Simulation summary

Y5Se5S2 (C2/m) | r2SCAN+rVV10 | ρλ product along the least favorable axis 251 ×10⁻¹⁶ Ω m²
Sc5HfIn4 (P4/mmm) | r2SCAN | per-atom electron population of the occupied Sc(3d) states 1.8 | scandium 3d band centre (filled states only, Fermi level at zero) -1.36 eV | per-atom electron population of the occupied Hf(5d) states 3.2 | hafnium 5d band centre (filled states only, Fermi level at zero) -1.21 eV | per-atom electron population of the occupied In(5s) states 1.1 | indium 5s band centre (filled states only, Fermi level at zero) -5.89 eV